First-principles data

## O vacancy near the interface of SiO2 on polar Al0.25Ga0.75N surfaces, 1.1 Å into the amorphous SiO2 from interface 2, the N face, (000-1), of Al0.25Ga0.75N against SiO2, total charge 0, reaction: Si-Si + H2O → Si-OH + H-Si
r²SCAN+rVV10 results
remark: one path at one site in one model; the bonds that change differ from those named; an end point may not be fully relaxed; the path dips below its end; not checked against measurements
final-state energy relative to the isolated neutral site and gas-phase H2O: -0.46 eV